DFT results

crystal  symmetry  case  theory  average bond length from Hf to its 7 closest atoms [Å]  average bond length from Zr to its 7 closest atoms [Å]
monoclinic Ni2Pt4Zr3Hf3  Pm  1:1 superlattice  r2SCAN  2.788  2.793